{"compound": "Rh", "space_group": "Fm-3m", "system": "step along [1-10] on the (110) surface, unreconstructed, one layer high, from the vicinal (5 5 -1) surface with terraces 9.4 Å wide", "method": "DFT-PBEsol", "remark": "rough, as it depends on the slab's thickness; such dipoles came out smaller than the few measured ones", "step dipole moment per period (positive if it lowers the work function) [D]": -0.057}